First-principles data

Formula  Space group  System  Method  Result
Hf2NS  P63/mmc  -  r2SCAN meta-GGA  formation energy -1.65 eV per atom
HfZrN2  I41/amd  -  r2SCAN meta-GGA  volume 11.8 Å³ per atom
Sr3MgBe5As6  P31m  -  r2SCANh  formation energy -0.79 eV per atom
Co20TaSe42  P-3  -  r2SCAN+rVV10  volume 18.1 Å³ per atom
Cr4ZrN5  I4/m  anion: N  r2SCAN meta-GGA  energy of hydrolysis to NH3 -1.50 eV per H₂O
Bi7Mg5Te16  R3m  -  r2SCAN+rVV10  shear modulus 17 GPa; Young's modulus 44 GPa
Sc6Ni8Zn15  Fm-3m  -  r2SCAN meta-GGA  magnetic moment 0.00 μB per atom
Ag8MnGa7O8SeS7  P1  -  r2SCAN meta-GGA  theoretical band gap 0.28 eV